* w-AlN, N-on-Al antisite defect (NAl), charge -1, spin 1/2, about Cs symmetry, nucleus: Al with 4 N at 1.89 to 1.90 Å, 5.89 Å from the atom with the most spin, mean of 2 alike: hybrid DFT (HSE06) quadrupole coupling eQVzz/h of ²⁷Al 1.78 MHz, field-gradient asymmetry η 0.34, net spin on the atom (in its Voronoi cell) 0.001 electrons
* sapphire (Al2O3), N-N pair (NO–NO), charge +1, spin 1/2, about C1 symmetry, nucleus: Al with 5 O at 1.84 to 1.98 Å and 1 N at 2.00 Å, 2.83 Å from the atom with the most spin: hybrid DFT (HSE06) quadrupole coupling eQVzz/h of ²⁷Al 2.83 MHz, field-gradient asymmetry η 0.89, net spin on the atom (in its Voronoi cell) 0.032 electrons, net s spin on the atom (in its PAW sphere) 0.007 electrons, net p spin on the atom (in its PAW sphere) 0.014 electrons, net d spin on the atom (in its PAW sphere) 0.006 electrons